According to M05, Mg₂GaPN₄ (Pmn2₁) (biaxially strained by -1.6% in the (001) plane) has a theoretical band gap of 5.48 eV.
At the mBJ level, CsLiSe (P4/nmm) shows a theoretical band gap of 3.60 eV.
At the r²SCAN+D3(BJ) level, Ba2GeO4 (I4/mmm) shows a theoretical band gap of 3.20 eV.
At the HISS level, CuCl₃ (C2/m) (uniaxial strain ε = -3.6% along [001]) shows a theoretical band gap of 1.93 eV.